## MgBe2O3 (No. 36)
G0W0@r²SCAN results
lowest direct QP gap from one-shot GW starting from r2SCAN: 8.77 eV
minimum direct gap minus fundamental gap from G0W0 on top of r2SCAN: 0.00 eV

## ZnBe2O3 (No. 9)
G0W0@r²SCAN results
lowest direct QP gap from one-shot GW starting from r2SCAN: 6.57 eV

## RbBO2 (No. 167)
G0W0@r²SCAN results
lowest direct QP gap from one-shot GW starting from r2SCAN: 7.31 eV
minimum direct gap minus fundamental gap from G0W0 on top of r2SCAN: 0.00 eV

## O3-NaCoO2 (R-3m), start: r²SCAN
G0W0@r²SCAN results
lowest direct QP gap from one-shot GW starting from r2SCAN: 2.88 eV
minimum direct gap minus fundamental gap from G0W0 on top of r2SCAN: 0.06 eV

## CdBeSiSe4 (No. 82)
G0W0@r²SCAN results
lowest direct QP gap from one-shot GW starting from r2SCAN: 3.93 eV
minimum direct gap minus fundamental gap from G0W0 on top of r2SCAN: 0.03 eV